Computed values

r2SCAN predicts that α-Ga2O3 (R-3c) with Ge on 3.12% of the Ga sites (1.3×10²¹ cm⁻³) (periodic array of neutral dopants, at the undoped r2SCAN lattice, no spin-orbit coupling) (remark: the same calculation in HSE06 missed its lab check) has a Fermi level above the valence band edge of 4.683 eV, an optical effective mass of the electrons of 0.439 m_e and a unscreened plasma energy of 2.02 eV.